crystal	space group	case	method	least vertical distance from the electrons' band to the next, near its edge, in HSE06, up to 5 eV [eV]
TlPbBiMg<sub>3</sub>In<sub>2</sub>O<sub>12</sub>	No. 146	carriers: electrons	HSE06 hybrid DFT	1.87
MgIn<sub>2</sub>GeN<sub>4</sub>	No. 121	-	HSE06 hybrid DFT	2.60
Hg4InGa7O16	R-3m	carriers: electrons	HSE06 hybrid DFT	2.46
Mg<sub>3</sub>Zn<sub>2</sub>In<sub>5</sub>N<sub>5</sub>S<sub>5</sub>	No. 26	carriers: electrons	HSE06 hybrid DFT	1.49
Mg<sub>2</sub>Zn<sub>2</sub>InNS<sub>4</sub>	No. 29	-	HSE06 hybrid DFT	1.74